DFT results

DFT-r2SCAN predicts that CaCO3 in P321, No. 150 has a calculated electronic band gap of 5.66 eV.